First-principles data

Compound & Space group & Method & Magnetic moment [Bohr magnetons per atom] \\
\hline
Mg2Se3Sr & Cmc2_1 & r2SCAN & 0.0 \\
Al2Zn & P-3m1 & r2SCAN & 0.0 \\
La2O6W & P2/c & r2SCAN & 0.0 \\
AgLuSe2 & R-3m & HSE06 & 0.0 \\
BeTa2 & I4/mcm & r2SCAN & 0.0 \\
SrIrPb3 & Pm-3m & r2SCAN & 0.0 \\
Br5Cd2Cs3I2 & I4/mmm & r²SCAN+rVV10 & 0.0 \\
Li24O31P8 & Cm & r²SCAN+rVV10 & 0.0 \\